We ran r²SCAN+rVV10 on an inhibitor layer of chlorotrimethylsilane (bound by SiMe3Cl → SiC3H8Cl* + ½ H2) on bare Ru(0001) (1.57 nm² cell) (remark: this method missed its lab check on layers' densities and losses; a denser layer of further products may form; a molecule has in effect broken; another form might fill its gaps) and found that its reaction energy per additional molecule on increasing the coverage from 0.6 to 1.9 nm⁻² is -1.36 eV. When an ordered monolayer of the sulfonic acid C6H6O3S (R-SO3H → RSO3* + H*, R = phenyl, H* on a surface anion) on pristine (001) facet of monoclinic-phase WO3 is calculated with rev-vdW-DF2 (remark: not checked against measurements; a small difference, which magnifies errors; at one density or more, protons moved, so the layer isn't quite the equation's product), the energy change per molecule added on taking the packing density from 1.84 to 3.69 per nm² (negative if energy is released) is -1.6 eV. We ran RPBE//r²SCAN+rVV10 on an inhibitor layer of ethanol (bound by EtOH → C2H5O* + ½ H2) on bare W(110) surface (simulation cell cross-section 1.48 nm²) (remark: r2SCAN+rVV10 missed its lab check on layers' densities and losses) and found that its reaction energy per additional molecule on increasing the coverage from 0 to 0.7 nm⁻² is -0.79 eV, its reaction energy per additional molecule on increasing the coverage from 0.7 to 1.3 nm⁻² is -0.60 eV, its reaction energy per additional molecule on increasing the coverage from 1.3 to 2.7 nm⁻² is -0.55 eV, its reaction energy per additional molecule on increasing the coverage from 2.7 to 3.4 nm⁻² is -0.59 eV, its reaction energy per additional molecule on increasing the coverage from 3.4 to 4.7 nm⁻² is -0.22 eV and its reaction energy per additional molecule on increasing the coverage from 4.7 to 5.4 nm⁻² is 0.26 eV. When an inhibitor layer of HCOOH (bound by HCOOH + OH* → CHO2* + H2O) on methylated a-SiO2 (SiOCH model) with 2.8 Si-CH3 and 1.4 OH per nm² (simulation cell cross-section 1.45 nm²) is calculated with ωB97M-V//r²SCAN+rVV10 (remark: r2SCAN+rVV10 missed its lab check on layers' densities and losses; another form might fill its gaps; one patch of a glass that a learned potential made; the full layer is unfavourable at 200 °C and 100 Pa; the slab may have a lower form), the reaction energy per additional molecule on increasing the coverage from 0.7 to 1.4 nm⁻² is 0.47 eV.